- MnTlCs2Cl6 (space group #123): r2SCAN+rVV10 magnetic moment per atom 0.00 μ_B/atom
- Nb4TiSe8 (space group #194): r2SCAN+rVV10 (remark: the magnetic order is undecided) magnetic moment per atom 0.00 μ_B/atom